Calculated properties

| formula | symmetry | case | functional | remark | highest power factor normalised by the relaxation time at room temperature [×10¹⁰ W/(m K² s)] | highest power factor normalised by the relaxation time at 600 K [×10¹⁰ W/(m K² s)] | highest power factor normalised by the relaxation time at 900 K [×10¹⁰ W/(m K² s)] |
|---|---|---|---|---|---|---|---|
| IrGa3 | P42/mnm, no. 136 | conduction electrons | r2SCAN + spin-orbit coupling | The undoped crystal's own electrons and holes change the coefficient by 10 μV/K or more up to 10¹⁹ per cm³ at 300 K, up to 10²⁰ at 600 K and up to 10²⁰ at 900 K, and the second set's often at heavier doping and lower temperature too. Those values, of which some even have their sign reversed, hang on the gap, and on giving electrons and holes the same relaxation time. HSE06 gives these bands no gap | 9.2 | 30 | 54 |
| ZnO | P63mc, no. 186 | conduction electrons | HSE06 + spin-orbit coupling | - | 2.0 | 5.9 | 11 |
| half-Heusler LiAlSi | - | holes | HSE06 + spin-orbit coupling | - | 17 | 44 | 76 |
| BaHf(PO4)2 | C2/m, no. 12 | conduction electrons | r2SCAN + spin-orbit coupling | - | 12 | 21 | 24 |